Task: estimate the LAK on r²SCAN geometries result for an In atom (bonded to 5 O at 2.08 to 2.19 Å) in amorphous In-Ga-Zn-O (In:Ga:Zn = 3:1:2) (melt-quench model no. 6, without defects) (remark: such values missed their lab check, which had only other elements; a learned potential made the glass).
Answer: ¹¹⁵In NMR quadrupolar coupling parameter C_Q 124 MHz